Calculations on a surface Si atom (bonded to 3 Si and 4 Ti, and to Si of the adsorbate; 0.1 Å above the adsorbate-free surface's top heavy atom) beside reacted SiMeCl3 (split into CH3Cl2Si (on Si and Ti) and Cl (on Ti)) on pristine C54 TiSi2(001) (coverage 0.64 per nm²) with RPBE ΔSCF on r2SCAN+rVV10 geometries (remark: its lab check passed, but had no case like this; the thin slab distorts; the surface is metastable, as it has a lower form; other products may be lower) yield a Si 2p3/2 core-level binding energy (CLBE, Fermi-level reference, aligned to one measured peak) of 99.48 eV and a Si 2p3/2 relative binding energy (substrate line set to zero) of 0.41 eV. Calculations on a Si atom (bonded to 4 O, and to O of the surface) of intact adsorbed Si(OEt)4 on bare m-HfO2(-111) surface (coverage 0.76 per nm²) with HSE06 ΔSCF on r2SCAN+rVV10 geometries (remark: its lab check passed, but had no case like this) yield a Si 2p3/2 binding energy (referenced to the vacuum level of the adsorbate-free surface, calibrated to one measured line) of 108.33 eV. Calculations on a surface Si atom (bonded to 3 N, and to C of the adsorbate; 0.5 Å above the adsorbate-free surface's top heavy atom) beside reacted ZnEt2 (split into C2H5Zn (on N) and C2H5 (on Si)) on β-Si3N4 (10-10) surface without adsorbates (coverage 0.76 per nm²) with r2SCAN ΔSCF on r2SCAN+rVV10 geometries (remark: its lab check passed, but had no case like this; other products may be lower) yield a Si 2p3/2 binding energy (referenced to the vacuum level of the adsorbate-free surface, calibrated to one measured line) of 107.17 eV, a Si 2p3/2 relative binding energy (substrate line set to zero) of -0.22 eV, a Si 2p3/2 core-level shift excluding final-state screening, relative to the same line of the substrate of -0.36 eV and a final-state contribution to the Si 2p3/2 core-level shift relative to the substrate peak of 0.14 eV. Calculations on a surface Si atom (bonded to O and 2 C; 1.4 Å below the adsorbate-free surface's top heavy atom) beside reacted atomic H (turned into CH4 (with CH3 from the slab, with no bond to the surface)) on α-cristobalite SiO2(101) slab terminated by 2.4 Me3SiO and 2.4 OH groups per nm² of surface (coverage 0.61 per nm²) with r2SCAN ΔSCF on r2SCAN+rVV10 geometries (remark: its lab check passed, but had no case like this; one of several forms of this termination; other products may be lower) yield a Si 2p3/2 binding energy (referenced to the vacuum level of the adsorbate-free surface, calibrated to one measured line) of 106.10 eV, a Si 2p3/2 relative binding energy (substrate line set to zero) of -1.74 eV, a Si 2p3/2 core-level shift excluding final-state screening, relative to the same line of the substrate of -1.39 eV and a final-state contribution to the Si 2p3/2 core-level shift relative to the substrate peak of -0.35 eV. Calculations on a surface Si atom (bonded to Cl and 2 Ge, and to O of the adsorbate; 1.7 Å below the adsorbate-free surface's top heavy atom) beside adsorbed atomic O on Si0.5Ge0.5(100)-(2×1), with one Cl on each dimer atom (coverage 0.82 per nm²) with r2SCAN ΔSCF on r2SCAN+rVV10 geometries (remark: one random arrangement of the alloy; a bond of the surface opens) yield a Si 2p3/2 binding energy (referenced to the vacuum level of the adsorbate-free surface, calibrated to one measured line) of 106.89 eV, a Si 2p3/2 relative binding energy (substrate line set to zero) of 1.59 eV, a Si 2p3/2 core-level shift excluding final-state screening, relative to the same line of the substrate of 1.00 eV and a final-state contribution to the Si 2p3/2 core-level shift relative to the substrate peak of 0.59 eV.